Computed values

Within r2SCAN and r2SCAN+rVV10, Cd4TeSeS2 (space group I-42m, tetragonal) (remark: signs depend on the cell's orientation) is found to have a linear electrooptic coefficient r41 (electronic only) of -2.60 pm/V and a linear electrooptic coefficient r63 (electronic only) of -2.59 pm/V.
Within r2SCAN, 3R-YCuO$_2$ (at T = 600 K) is found to have a κ$_L$ along a of 7.6 W m-1 K-1, a phonon thermal conductivity along b of 7.6 W m-1 K-1 and a LTC along the c-axis of 11 W m-1 K-1.
SrMn$_6$O$_{11}$ (space group Cmc2$_1$) (at T = 300 K) was studied in r2SCAN+U, where its 50% quantile of the κ$_L$-weighted phonon frequency distribution for a 100 nm grain size equals 82 cm⁻¹ and its 90% quantile of the κ$_L$-weighted phonon frequency distribution for a 100 nm grain size equals 285 cm⁻¹.
Within r2SCAN, Eu$_3$GaO$_6$ (space group Cmc2$_1$) is found to have a mean onsite force constant of the europium atoms of 212 N/m, a mean onsite force constant of the gallium atoms of 347 N/m and a mean onsite force constant of the oxygen atoms of 162 N/m.
Within r2SCAN+U, SrV4O10 (space group Cm) is found to have a formation energy per atom of -2.6 eV per atom.
Within r2SCAN+U, MnSe$_2$O$_5$ (space group Pbcn) (at T = 300 K) is found to have a phonon thermal conductivity (κ$_{ph}$) of 1.7 W m-1 K-1, a lattice thermal conductivity κ$_{pure}$ of isotopically pure material of 1.7 W m-1 K-1, a lattice thermal conductivity at a grain size of 100 nm of 1.4 W m-1 K-1, a lattice contribution to the thermal diffusivity of 0.77 mm²/s, an isochoric heat capacity per unit volume of 2.24 MJ/(m³ K) and a mode-heat-capacity-weighted average anharmonic linewidth as a percentage of frequency of 3.5.
Mg$_2$MoO$_4$(SeO$_3$) (space group P2$_1$) was studied in r2SCAN, where its centroid of the Mg-projected phonon DOS equals 309 cm⁻¹, its centroid of the Mo-projected phonon DOS equals 296 cm⁻¹, its centroid of the Se-projected phonon DOS equals 257 cm⁻¹ and its centroid of the O-projected phonon DOS equals 447 cm⁻¹.
The V 2p3/2 level in α-Sr$_2$VO$_4$ was studied in r2SCAN+U, where its VBM-referenced binding energy (BE) equals 515.97 eV.
Within r2SCAN+rVV10, CsRbCa2Bi2 (space group P4mm) is found to have a centroid of the Cs-projected phonon DOS of 50 cm⁻¹, a centroid of the Rb-projected phonon DOS of 53 cm⁻¹, a centroid of the Ca-projected phonon DOS of 160 cm⁻¹ and a centroid of the Bi-projected phonon DOS of 63 cm⁻¹.
LaFeTeO6 (space group P-31c) was studied in r2SCAN+U, where its u$_{rms}$,∥c(O, 298 K) equals 0.091 Å and its rms displacement of O perpendicular to c at 298 K equals 0.087 Å.
Within r2SCAN, Ho$_3$TaO$_7$ (space group C222$_1$) is found to have a static dielectric constant κ of 22.
BaMnRhO6 (space group P312) was studied in r2SCAN, where its centroid of the Ba-projected phonon DOS equals 87 cm⁻¹, its centroid of the Mn-projected phonon DOS equals 303 cm⁻¹, its centroid of the Rh-projected phonon DOS equals 259 cm⁻¹ and its centroid of the O-projected phonon DOS equals 425 cm⁻¹.
YCrS$_3$ (space group Pnma) (at T = 300 K) was studied in r2SCAN, where its median mean free path of heat carriers equals 18 nm, its median group velocity of heat-carrying phonons equals 2.7 km/s and its median relaxation time of heat-carrying phonons equals 6.0 ps.
P$_2$Te$_2$O$_9$ (space group Cc) was studied in r2SCAN (remark: signs depend on the cell's orientation), where its piezo constant e31 equals -0.17 C/m2, its piezo constant e32 equals -0.32 C/m2, its piezo constant e33 equals 0.35 C/m2 and its piezo constant e35 equals -0.18 C/m2.
Tm$_2$MgSe$_4$ (space group Fd$\bar{3}$m) was studied in r2SCAN, where its Fröhlich α for holes equals 1.9 and its electron Fröhlich coupling constant equals 1.3.
Na$_3$AgS$_2$ (space group Ibam) (at T = 300 K) was studied in r2SCAN, where its intragrain lattice thermal conductivity along a for a grain size of 100 nm equals 1.4 W m-1 K-1, its lattice thermal conductivity along the b axis within a single 100 nm grain equals 1.3 W m-1 K-1 and its grain-interior phonon thermal conductivity parallel to c at 100 nm grain size equals 1.3 W m-1 K-1.
Sr$_3$SiO (space group Imma) was studied in HSE06, where its high-frequency dielectric constant ε$_∞$ equals 11.1, its index of refraction equals 3.33, its n$_{max}$ − n$_{min}$ equals 0.083, its reflectance in the transparent region below the gap equals 0.290 and its electronic polarisability equals 23.3 Å³ per formula unit.
OsGe2 (space group C2/m) was studied in HSE06 + SOC, where its smallest principal value of intrinsic σ/τ at room temperature equals 0.019 ×10¹⁸ per Ω m s, its smallest principal value of intrinsic σ/τ at 600 K equals 0.48 ×10¹⁸ per Ω m s and its smallest principal value of intrinsic σ/τ at 900 K equals 1.8 ×10¹⁸ per Ω m s.
Conduction-band electrons in AgGa$_3$As$_2$Se$_2$ (space group P$\bar{4}$m2) was studied in r2SCAN + SOC (remark: The undoped crystal's own electrons and holes change the coefficient by 10 μV/K or more up to 10¹⁸ per cm³ at 900 K, and the second set's often at heavier doping and lower temperature too. Those values hang on the gap, and on giving electrons and holes the same relaxation time. r2SCAN usually makes a gap too narrow. HSE06 gives these bands a gap of 0.87 eV), where its peak τ-scaled power factor σS²/τ at 600 K under the constraint abs(S) ≥ 100 μV K⁻¹ equals 2.7 ×10¹⁰ W/(m K² s).
Within r2SCAN, Zr$_3$Rh$_2$PdZn$_3$ (space group P$\bar{6}$2m) is found to have a superconducting pairing gap of 0.53 meV, a spread in the pairing gap Δ of 32 %, a London penetration length of 74 nm, a coherence length ξ of 81 nm, a renormalized Sommerfeld coefficient γ$_0$(1 + λ$_{ep}$) of 24 mJ/(K² mol of formula units) and a D(E$_F$) including both spins of 0.66 per eV per atom.
Within HSE06 + SOC, conduction-band electrons in C$_6$H$_{18}$O$_8$P$_2$Zn (space group C2/c) is found to have a Seebeck coefficient S at T = 900 K and doping concentration 1e+18 cm⁻³ of -655 uV/K, a Seebeck coefficient S at T = 900 K and doping concentration 1e+19 cm⁻³ of -457 uV/K, a Seebeck coefficient S at T = 900 K and doping concentration 1e+20 cm⁻³ of -259 uV/K and a Seebeck coefficient S at T = 900 K and doping concentration 1e+21 cm⁻³ of -66 uV/K.
Within r2SCAN, Ba4La2RuSbO12 (space group C2/m) (for T = 300 K) is found to have an intragrain lattice thermal conductivity along a for a grain size of 100 nm of 1.4 W m-1 K-1, a lattice thermal conductivity along the b axis within a single 100 nm grain of 1.4 W m-1 K-1 and a grain-interior phonon thermal conductivity parallel to c at 100 nm grain size of 1.3 W m-1 K-1.
Within HSE06 + SOC, electrons in CsLi(NH2)2 (space group P6222) is found to have a Seebeck coefficient S at room temperature and doping concentration 1e+18 cm⁻³ of -394 uV/K, a Seebeck coefficient S at room temperature and doping concentration 1e+19 cm⁻³ of -203 uV/K and a Seebeck coefficient S at room temperature and doping concentration 1e+20 cm⁻³ of -64 uV/K.
Within r2SCAN, NaNd$_2$RuO$_6$ (space group P2$_1$/c) is found to have an rms vibrational amplitude of sodium along a single axis at T = 298 K of 0.085 Å, an rms vibrational amplitude of neodymium along a single axis at T = 298 K of 0.075 Å, an rms vibrational amplitude of ruthenium along a single axis at T = 298 K of 0.060 Å and an rms vibrational amplitude of oxygen along a single axis at T = 298 K of 0.086 Å.